Calculated properties

gaseous ZnMe(NHMe)⁺, doublet, cation of: methyl(methylamido)zinc by ωB97X-D3(BJ) => stockholder (Hirshfeld) charge on Zn 0.66 e, Hirshfeld charge of the methyl ligand -0.08 e, Hirshfeld charge on the methylamido ligand 0.41 e, Hirshfeld spin population on the Zn atom 0.04, CH3 spin population (Hirshfeld) -0.01, Hirshfeld spin population on the methylamido ligand 0.96
gaseous Hmmp, name: 1-methoxy-2-methyl-2-propanol by binary-encounter-Bethe (BEB) theory on Hartree-Fock orbitals with an ωB97M-V threshold (remark: not checked against measurements) => electron-impact total ionization cross section (TICS) at 10 eV 0.000352 Å², electron-impact total ionization cross section (TICS) at 12 eV 0.210 Å², electron-impact total ionization cross section (TICS) at 15 eV 1.11 Å², electron-impact total ionization cross section (TICS) at 20 eV 4.14 Å², electron-impact total ionization cross section (TICS) at 30 eV 9.37 Å², electron-impact total ionization cross section (TICS) at 50 eV 14.3 Å²
zinc-blende Ge<sub>0.5</sub>Si<sub>0.5</sub> (#216), Re dopant on a Si site by DD-RSH-CAM (remark: spin-orbit coupling matters here, and is left out; less sure for a partly filled d or f shell) => (0/-1) defect level above the top of the valence band 0.38 eV, (0/-1) defect level below the bottom of the conduction band 0.63 eV
IrAl (#221), unsupported (110) film with a thickness of 1.06 nm, made, 5 layers of atoms, upper face decorated with ordered oxygen adatoms at an areal density of 7.9 nm⁻² by r2SCAN => vertical distance of oxygen above the slab's uppermost atom 0.84 Å, d<sub>min</sub>(O_ads–Al) 1.80 Å, d<sub>min</sub>(O_ads–Ir) 2.17 Å
Ag (#225), unsupported (111) film with a thickness of 1.9 nm, made, 8 monolayers, 300 K, transport along [10-1] by r2SCAN (remark: not checked against measurements) => ballistic conductance per unit width 22.0 G₀/nm, ballistic conductance normalised to cross-sectional area 0.900 ×10¹⁵ S/m², ratio of ballistic conductance per cross-sectional area to that of the bulk 0.992, bulk-normalized conductivity (CRTA, same τ as bulk) 0.952
gaseous tricarbonyl(2,3-dimethylbutadiene)ruthenium (Ru(dmbd)(CO)3), C atom (bonded to O and Ru; one of 3 alike), gas phase, single molecule by PBEsol ΔSCF on r²SCAN+rVV10 geometries (remark: its lab check passed, but lacked some of these elements) => vacuum-referenced C 1s core-level binding energy calibrated against one experimental peak 292.99 eV, C 1s XPS peak shift in binding energy, referenced to C with 4 bonded H neighbours in CH<sub>4</sub> vapour 2.15 eV
gaseous Si(NMe2)2(OMe), name: bis(dimethylamido)(methoxo)silicon by PBE0-D3(BJ)//ωB97X-D3(BJ) (remark: not checked against measurements) => vertical ionization energy 6.77 eV, adiabatic IP 5.39 eV, electron affinity at the fixed neutral geometry 0.17 eV, EA_ad 0.96 eV, vertical detachment energy (VDE) of the anion 1.83 eV
first intermediate in the aqueous cleavage of the Hf-O bond of Hf(OH)3-OHf(OH)3 (a cluster model of HfO2) by F⁻, 1 further explicit water, etchant at 1 mol/L, a path on which the metal first binds the new group; at this point: with the bond whole and a new group other than water on the metal by B3LYP-D4/C-PCM => Hf–O distance to the leaving group 1.992 Å, internuclear separation R(Hf–F) of the new bond 2.034 Å, bond angle between the newly attached and departing groups 95 degrees
alpha-SnO, Br dopant on an O site by r²SCAN+rVV10 with HSE06 band edges + a hydrogenic model with r²SCAN's band mass (remark: an unsure finite-size correction; this method missed its lab check) => (+1/0) defect level above the top of the valence band 0.26 eV, (+1/0) defect level below the bottom of the conduction band 0.01 eV
wurtzite AlN with La on 16.7% of the cation sites, (0001) film at 0% biaxial strain, one quasi-random Al40La8N48 cell by HSE06 on r²SCAN+rVV10 geometries (remark: this method missed its lab check) => calculated band gap (counting any defect levels) 3.62 eV
HCOOH* dissociation to CHOH* + O* at the (110) surface of tungsten by rev-vdW-DF2 (remark: this method missed its lab check) => intrinsic activation energy of the surface step, from the adsorbed reactant 0.35 eV, E<sub>TS</sub> relative to the gas-phase reactant -1.46 eV
gas-phase reaction Sn(nPr)4 → SnH(nPr)3 + propene by ωB97M(2)//PBE0-D3(BJ) (remark: not checked against measurements) => reaction enthalpy at 298 K 104.5 kJ/mol
reaction Al(Me-amd)* → Al* + Me-amd* on Ru(10-15), Me-amd: N,N'-dimethylacetamidinate by r²SCAN+rVV10//rev-vdW-DF2 (remark: this method puts whole depositions too far uphill) => reaction energy relative to isolated adsorbed species, without coadsorbate interactions -0.33 eV
gaseous ZrClBr2⁺, singlet, cation of: dibromochlorozirconium by ωB97X-D3(BJ) => harm. freq. (mode 1/6, ascending) 69 cm-1, harm. freq. (mode 2/6, ascending) 84 cm-1, harm. freq. (mode 3/6, ascending) 97 cm-1, harm. freq. (mode 4/6, ascending) 328 cm-1, harm. freq. (mode 5/6, ascending) 375 cm-1, harm. freq. (mode 6/6, ascending) 481 cm-1
InCl<sub>3</sub> on hydroxylated β-Ga<sub>2</sub>O<sub>3</sub>(010) with 5.8 nm⁻² terminal and 5.8 nm⁻² bridging OH, molecular adsorbate, areal density 0.73 nm⁻² by HSE06-D3//r²SCAN+rVV10 (remark: not checked against measurements; counts from the monomer, though the vapour can be largely dimers) => ΔE<sub>ads</sub> (negative means binding) -2.60 eV
Cu<sub>2</sub>O(100) with 5.6 bridging OH/nm² (model of native copper oxide), tricarbonyl(trimethylenemethane)ruthenium adsorbed on a full inhibitor layer of acetic acid (bound by AcOH + OH* → C2H3O2* + H2O; 5.6 per nm²), less one molecule per cell,, 1.43 nm² periodic slab model by transition-state theory on r²SCAN+rVV10 (remark: not checked against measurements; with estimated vibrations) => E<sub>a</sub>(molecular desorption, 250 °C) in the Arrhenius rate law 0.59 eV, log10 of the desorption prefactor of the molecularly adsorbed species in s⁻¹ at 250 °C 17.6, log10 of the rate constant for non-dissociative desorption in s⁻¹ at 150 °C 10.5, log10 of the rate constant for non-dissociative desorption in s⁻¹ at 250 °C 11.8, log10 of the rate constant for non-dissociative desorption in s⁻¹ at 350 °C 12.7